Simulation summary

Q: What does GGA-PBEsol give for Ti on Ni's site next to a vacancy of Ni in Ni in Fm-3m (in the lowest form on its migration path)?
A: The local moment on the solute is -0.3 μB and the change in the total moment from the defect is -4.2 μB.